r2SCAN gives NaCaF4 (space group C2/m) an energy offset to the valence-band maximum of the other spin channel of 0.16 eV. r2SCAN predicts that LaCs3F7 (space group No. 8) has an energy offset to the valence-band maximum of the other spin channel of 0.01 eV. r2SCAN gives SrCa2F7 (space group Cm) an energy offset to the valence-band maximum of the other spin channel of 0.02 eV.